Computed values

SG4 gives BiHf₄AsP₂ in #187 a calculated energy band gap of 0.00 eV.

DFT-HSE06 gives the (10-10) surface plane of Sn₃Pd₂IrLa₃ in #189 (t_film = 6.5 Å) a calculated energy band gap of 0.00 eV.

HISS predicts that Sr2Ca4La in P3m1 has a calculated energy band gap of 0.00 eV.

HSE03 gives the (100) surface plane of YSrSe₂F in #129 (t_film = 8.1 Å) a calculated energy band gap of 1.42 eV.

HSE12s+SOC predicts that the (100) surface of BaCuGe3 in I4mm (4.5 Å film) has a calculated energy band gap of 0.00 eV.

DFT (LDA) gives Co2ZrGe2 in Fmmm a calculated energy band gap of 0.00 eV.

HSE06+D3(BJ) gives a free-standing 2D crystal of V₂TiSe₆ in #12 (2-layer stack) a calculated energy band gap of 0.00 eV.

DFT-HSE06 gives a (110) film of ScAuZnAl (about 9 Å thick) a calculated energy band gap of 0.00 eV.